Calculations on a Si substitutional on Al (Si_Al) in AlSb (aluminium antimonide) (1E20 defects/cm3 of charge -1, Si shifted off its lattice site (interstitial-like, adjacent vacancy), phonon scattering by carriers not included) with r2SCAN + T-matrix and Boltzmann transport (remark: this method missed its lab check on dopants that give free carriers; the defect's scattering is probably a little low) yield a phonon thermal conductivity degradation (T = 300 K) of 76 % and a defect-induced thermal resistivity at 300 K of 51 m K/kW.

With ωB97M-V//ωB97X-D3(BJ), we obtain for the gas-phase protolysis Ir(acac)3 + HI → Ir(acac)2I + Hacac (Hacac: acetylacetone (enol), acac: acetylacetonate) (remark: this method missed its lab check on activation energies) an activation enthalpy at 298 K relative to the separated reactants on the singlet surface of 89.5 kJ mol⁻¹.